Calculations on the (001) surface of KNaSb2Se4 (P1) with r2SCAN+rVV10 yield a surface energy γ of 0.23 J m⁻².

Calculations on the (111) surface plane of cubic Bi3 O11 Rh3 (Pn-3) with DFT-r2SCAN yield a surface energy γ of 1.29 J m⁻².

With r2SCAN+rVV10, we obtain for the (311) surface plane of MgCu2-type BaPd₂ a surface energy γ of 1.16 J m⁻².

Calculations on the (21-30) surface plane of hexagonal B4 Re1 Ru1 (P-6m2) with DFT-r2SCAN yield a surface energy γ of 3.34 J m⁻².

With DFT-r2SCAN, we obtain for the (110) surface of Sn2GeO6 (P42/mnm) a surface energy γ of 1.22 J m⁻².

With r2SCAN+rVV10, we obtain for the (100) surface plane of triclinic Cl2 F3 K1 Mo1 O1 (P-1) a surface energy γ of 0.18 J m⁻².

With DFT-r2SCAN, we obtain for the (100) surface plane of orthorhombic ordered Na₀.₅Li₁.₅BeF₄ (Ima2) (remark: may be polar) a surface energy γ of 1.18 J m⁻².

Calculations on the (1-11) surface plane of triclinic B1 C2 F13 O1 S1 (P1) with r2SCAN+D4 yield a surface energy γ of 0.06 J m⁻².

With r2SCAN+rVV10, we obtain for the (010) surface plane of monoclinic F8 K6 Mn1 O4 Ti1 Zr1 (C2/m) a surface energy γ of 0.26 J m⁻².

With r2SCAN+rVV10, we obtain for the (10-12) surface plane of hexagonal scandium monosulphide (ScS) (P6₃/mmc) a surface energy γ of 1.30 J m⁻².

With DFT-r2SCAN, we obtain for the (10-10) surface of VS (P63/mmc) a surface energy γ of 1.22 J m⁻².

Calculations on the (03-32) surface plane of trigonal indium tellurate (In₂TeO₆) (P321) with DFT-r2SCAN yield a surface energy γ of 1.39 J m⁻².